## In2Sb2STe5, freestanding sheet, cell parameters taken from Bi2Sb2STe5
r2SCAN+D3(BJ) results
remark: doubtful
ionisation energy: 5.68 eV

## BiSb3Te6, freestanding sheet, strained +3% along both in-plane axes
GGA-PBEsol results
remark: doubtful: the k-points may have missed a band edge, or a crossing of bands
ionisation energy: 5.24 eV

## TiS2, freestanding sheet
HSEsol results
ionisation energy: 6.21 eV

## GeBiSbSe4, freestanding sheet
rSCAN results
remark: doubtful
ionisation energy: 5.14 eV